Co at the Cu Σ11 (113) symmetric tilt GB with [1-10] tilt axis (fcc), one solute atom per 0.85 nm²
functional: DFT (r2SCAN)
remark: this method missed its lab check
impurity segregation energy from substitutional solution in bulk copper, energetically most favourable site (negative if bound): 0.00 eV